First-principles data

[DFT (r2SCAN)] W3Si4 [I4/mmm], (112) surface: γ_surf = 2.62 J/m^2
[DFT (r2SCAN)] V4Mo3Tc(01-15) [R-3m, no. 166]: γ_surf = 3.21 J/m^2